{"compound": "Ga₂S₂Se", "space_group": "R3̄m, rhombohedral", "system": "on the lattice of Sc2S2Se", "method": "r2SCAN+D3(BJ)", "average nearest-neighbor distance [angstrom]": 2.499, "avg. NN distance at the Ga site (3 neighbors) [angstrom]": 2.418}
{"compound": "AlAuB₄", "space_group": "P6/mmm, hexagonal", "system": "on the lattice of MgAuB4", "method": "r²SCAN", "average nearest-neighbor distance [angstrom]": 2.036, "avg. NN distance at the Al site (12 neighbors) [angstrom]": 2.346}